Computed values

When Mo₂WTaP₄ in #156 is calculated with PET-OMat-S (machine-learned potential), the cell volume per atom is 14.9 Å3/atom.

We ran hybrid DFT (HSE06) on AuNaI₃ in #12 and found that its cell volume per atom is 39.5 Å3/atom.

When W₃NbHf₄C₆ in #1 is calculated with PET-OMAD-S (machine-learned potential), the cell volume per atom is 12.7 Å3/atom.

When BSeS in #2 is calculated with rVV10, the cell volume per atom is 22.6 Å3/atom.

We ran DFT (r2SCAN) on AlGa₂Mn₃ in #10 and found that its cell volume per atom is 13.5 Å3/atom.

When CaRbBrI₂ in #11 is calculated with DFT (r2SCAN), the cell volume per atom is 42.6 Å3/atom.

When MoTiN in #109 is calculated with DFT (r2SCAN), the cell volume per atom is 12.0 Å3/atom.

We ran PET-MAD-S 1.6 (machine-learned potential) on Au₅Cu in #10 and found that its cell volume per atom is 16.8 Å3/atom.